First-principles data

PBEsol on HSE06 geometries predicts that a Ni dopant on a B site in c-BN (charge 0, spin 3/2, about Td symmetry, nucleus: B with 4 N at 1.55 to 1.56 Å, 5.12 Å from the atom with the most spin, mean of 12 alike) has an isotropic hyperfine parameter a for ¹¹B of 0.28 MHz, a dipolar hyperfine coupling T of ¹¹B (A∥ = a_iso + 2T) of 0.23 MHz, an e²qQ/h for ¹¹B of 0.08 MHz and a ∫(ρ↑ − ρ↓) dV over the atom's Voronoi cell of 0.002 electrons.